At the r²SCAN+rVV10 level, PaH3F9 (Cc) shows a Pa 6d orbital occupancy per atom of 1.2, a Pa 6d-band center vs. VBM (occupied states) of -2.62 eV, a Pa 5f orbital occupancy per atom of 1.3, a Pa 5f-band center vs. VBM (occupied states) of -1.59 eV, a H 1s orbital occupancy per atom of 0.3 and a H 1s-band center vs. VBM (occupied states) of -5.70 eV.

According to r²SCAN shifted to the HSE06 gap, AgCaF5 (P-1) has an index of refraction at 589 nm along a principal axis tilted 45° from a of 1.51, a n at 589 nm along the indicatrix axis 41° from the crystallographic c axis of 1.80 and a n(589 nm) at 41° from the b axis of 1.95.

According to r²SCAN+rVV10 shifted to the HSE06 gap, C14H13N3O2S (P-1) has a refractive index n (λ → ∞) of 1.89, an ε_∞ of 3.56, a real refractive index (589 nm) of 1.98, a long-wavelength refractive-index anisotropy of 0.527, a Δn(589 nm) of 0.663 and a V-number of 10.

According to r²SCAN+rVV10, CdSr2As2 (Cmc21) has an incompressibility of 45 GPa.

At the r2SCAN level, Na4Ca2SnP4 (Cc) shows a r2SCAN band gap without spin-orbit coupling of 1.19 eV.

According to r²SCAN+U+rVV10, Mn3Pb5Cl16 (Cm) has a size of the spin moment per manganese atom with spin-orbit interaction included of 4.50 Bohr magnetons and a total spin moment (SOC included) of 5.00 μB per formula unit.

At the r²SCAN+rVV10 level, C15H13N3O5 (P-1) shows an electron band mass of 15.00 m_e.

At the r2SCAN level, Ga2Zn4Mg (P-1) shows a (ρλ)_max (worst transport axis) of 17.4 ×10⁻¹⁶ Ω m².